First-principles data

Crystal	Space group	Case	Functional	Refractive index at 250 nm, if that lies below the direct gap	Birefringence at 250 nm, if that lies below the direct gap
KB2PO6	Cc, No. 9	gap: HSE06, wavelength: 250, thickness: 500	r2SCAN+rVV10 with independent particles and HSE06's gap, at 250 nm	1.55	0.044